Simulation summary

According to DD-r²SCAN, a gallium dopant on a hafnium site in HZO (HfZrO₄) (space group Pc) (N↑ − N↓ equivalent to 2 μB at q = +1 and 1 μB at q = 0, higher-lying local minimum at q = +1) (remark: the same atoms are lower as another defect; such values missed their lab check) has a vertical emission energy for radiative capture of an electron by the defect in charge state +1 of 4.13 eV.

According to r²SCAN-D4//ωB97X-D3(BJ), the gas-phase dissociative electron attachment e⁻ + Al(vinyl)2 → Al(vinyl)⁻ + C2H3 (remark: not checked against measurements) has an E_th (thermochemical, 0 K) of 1.93 eV.

At the ωB97X-D3(BJ) level, the protonolysis reaction SiH₂Cl₂(g) + N₂H₄(g) → SiHCl₂NHNH₂(g) + H₂(g) shows a length of the reacting Si–H bond in the first reactant of 1.47 Å, a Mayer bond order (MBO) of the reactive Si–H bond in the first reactant of 0.94, a Hirshfeld partial charge on the Si atom of the first reactant of 0.35 e, a H–N bond length (reacting bond, second reactant) of 1.02 Å and a Mayer bond order in reactant 2 of the H–N bond involved in the reaction of 0.99.

According to ωB97X-D3(BJ), gaseous RhI⁺ (quartet, cation of: rhodium monoiodide) (remark: a ground state's spin is unsure) has a rhodium–iodine distance of 2.506 Å.

According to r²SCAN+rVV10, H2O adsorbed on a full inhibitor layer of butanethiol (bound by BuSH + OH* → C4H9S* + H2O; 3.1 per nm²) on amorphous Ta₂O₅ with 4.7 OH/nm² (cell footprint 1.27 nm²) (remark: one patch of a glass that a learned potential made; the slab has a lower form) has a dipole moment change per cell upon adsorption (positive end outward = positive) of -0.04 e Å, a zero-point correction to the adsorption energy, ΔE_ZPE of 0.09 eV and an adsorption entropy ΔS_ads at 250 °C and 1 bar, harmonic approximation of -157 J/(mol K).

According to PBEsol (partly with r²SCAN force constants) + T-matrix and Boltzmann transport, a gallium dopant on a silicon site in β-silicon nitride (q = -1, defect density 1×10²⁰ cm⁻³, RTA at 300 K, without phonon-carrier scattering) (remark: the same calculation in r2SCAN missed its lab check on dopants that give free carriers; the defect's scattering is probably a little low; this method makes the pure crystal's conductivity far too high) has a ν at 50% cumulative κ_L of 3.1 THz and a mean free path below which phonons carry 50% of the heat of 270 nm.

At the r²SCAN+rVV10 level, F in place of O at the 180° domain wall on (11-20) in R3c LiNbO3 (the Y wall, charge +1, defect at (0.25, 0.625, 0.875) of the non-polar parent's rhombohedral cell, one defect per 82 Å² of wall) shows a shortest F bond length at the most stable site at the domain wall of 1.95 Å, a F Bader charge at the energetically favored wall site of -0.82 e, a shortest fluorine bond in the energetically preferred domain of 2.02 Å and a Bader charge on F in the energetically favoured domain of -0.82 e.

According to r²SCAN, an H atom (neighbours Zn at 1.64 Å (which has 3 O), Zn at 1.69 Å (3 O); nearest O at 2.91 and 2.92 Å) at an O vacancy holding two H (charge 0; as two H on metals; the missing O was bonded to 1 Ga and 3 Zn; nearest metals Zn at 1.7 Å, Zn at 1.9 Å, Zn at 1.9 Å, Ga at 2.4 Å and In at 3.5 Å) in amorphous oxide with a metal composition of In:Ga:Zn = 1:2:1 (remark: such values missed their lab check, which had only other elements; a learned potential made the glass; includes a lasting rearrangement of the glass) has a ²H quadrupole coupling C_Q (eQV_zz/h) of 0.060 MHz and an EFG asymmetry parameter η of 0.47.

According to r²SCAN ΔSCF, an O atom (neighbours Zn at 2.05 Å (which has 4 O), In at 2.13 Å (5 O), In at 2.13 Å (5 O), In at 2.14 Å (6 O); 2.67 Å from the defect) at an O vacancy (charge 0; the missing O was bonded to 3 In and 1 Zn; nearest metals Zn at 1.9 Å, In at 2.1 Å, In at 2.2 Å, In at 2.7 Å and Zn at 3.3 Å) in a-InZnO (In:Zn = 1:1) (remark: not checked against measurements; a learned potential made the glass; the structure isn't a minimum in HSE06; it may ionize in a larger cell) has an O 1s binding energy relative to the average for oxygen in the defect-free film of 0.00 eV.

At the r²SCAN level, C migration by the interstitial mechanism in Ru (space group P63/mmc) (at the highest saddle for diffusion along [001], C next to 3 Ru) shows a ħω of C (softer of two modes perpendicular to the path, fixed host) of 105 meV and a higher vibrational energy ħω of C perpendicular to the migration path (host atoms fixed) of 105 meV.

According to r²SCAN with HSE06 band edges + a polaron self-interaction correction, a carbon dopant on a silicon site in α-quartz silica (remark: the host's gap may be too narrow) has a (+1/0) CTL above the VBM of 2.02 eV and a (+1/0) CTL below the CBM of 5.78 eV.

According to ωB97M-V/SMD//B3LYP-D4, the aqueous cleavage of the Hf-O bond of Hf(OH)3-OTi(OH)3 (a cluster model of doped or mixed HfO2) by HF with H3O⁺ (3 further explicit waters, etchant at 1 mol/L, its parts already together, a path on which the metal first binds the new group) (remark: this method missed its lab check; rough, as its top isn't a saddle; the metal has fewer neighbors than in many solids, so may react far more easily than its film; the metal may hold too few waters; ωB97M-V's barriers on metals are below measured ones; forms with a further bridge, which can be much lower, were left out) has a ΔE‡_elec(gas) contribution to ΔG‡ (25 °C) of 117.5 kJ mol⁻¹, a contribution of implicit solvation to the free energy of activation at 25 °C of -33.8 kJ mol⁻¹, a zero-point energy contribution to the Gibbs free energy of activation at 25 °C of -10.4 kJ mol⁻¹, a finite-temperature enthalpy correction to the Gibbs free energy barrier (without ZPVE) at 25 °C of -2.3 kJ mol⁻¹ and a −TΔ‡S (25 °C) of 3.2 kJ mol⁻¹.